First-principles data

r2SCAN predicts that an O atom (bonded to 3 In and 1 Zn; 3.20 Å from the defect) at an O vacancy (charge +2; the missing O was bonded to 3 In; nearest metals In at 2.3 Å, In at 2.5 Å, In at 2.7 Å, In at 3.2 Å and Ga at 3.5 Å) in a-InGaZnO4 (cooling rate 270 K/ps) (remark: such values missed their lab check; a learned potential made the glass) has a ¹⁷O quadrupole coupling constant (C_Q) of -2.36 MHz and an EFG asymmetry parameter η of 0.55.